Na2HCl (space group R-3m), S substituting for Cl, under -0.8% of biaxial strain in the (0001) plane ({111} on the underlying cubic axes), 1 in 7 by DFT (PBEsol) -> cell length a 3.692 Å, unit cell dimension c 18.54 Å, average nearest-neighbor distance at the 6-coordinate dopant site 2.759 Å, change in cell volume per atom 0.767 %
In₃GaBr₃ (space group Pm-3m), germanium at the gallium position, sublattice concentration 1/4 by r2SCAN meta-GGA -> cell length a 5.908 Å, average nearest-neighbor distance at the 6-coordinate dopant site 2.952 Å, change in cell volume per atom -0.762 %
GeSi₇ (space group R3), indium at the germanium position, sublattice concentration 1/4 by DFT (PBEsol) -> cell length a 9.460 Å, unit cell dimension c 5.723 Å, average nearest-neighbor distance at the 4-coordinate dopant site 2.597 Å, change in cell volume per atom 1.069 %
LiCrSSe (space group R3m) by DFT (PBE) -> cell length a 3.608 Å, unit cell dimension c 18.39 Å, mass density 4.085 g/cm³, average nearest-neighbour interatomic distance 2.500 Å, shortest nearest-neighbor distance 2.450 Å